Simulation summary

compound	system	method	remark	F 1s core ionization energy (relative to the vacuum level of the surface with no adsorbate, calibrated using one experimental peak) [eV]
amorphous SiO2 with 4.1 Si-CH3 per nm²	F atom (in CHF2; bonded to C; one of 2 alike) of reacted CF2 (turned into CHF2 (with H from the slab, on C)), coverage 0.69 per nm²	HSE06 ΔSCF on r²SCAN+rVV10 geometries	its lab check passed, but had no case like this; one small patch, and a learned potential made the glass; other products may be lower	691.88
monoclinic HfO<sub>2</sub>(-111) hydroxylated to 2.3 bridged and 2.3 terminal OH groups/nm²	F atom (bonded to C, and to Hf of the surface) of intact adsorbed CF4, coverage 0.76 per nm²	r²SCAN ΔSCF on r²SCAN+rVV10 geometries	its lab check passed, but had no case like this	694.43
Al<sub>2</sub>O<sub>3</sub>(0001) (α phase, clean surface)	F atom (bonded to B; one of 2 alike) of intact adsorbed BF3, coverage 0.73 per nm²	r²SCAN ΔSCF on r²SCAN+rVV10 geometries	its lab check passed, but had no case like this; partly dissociated, with a bond stretched by over 18%	691.35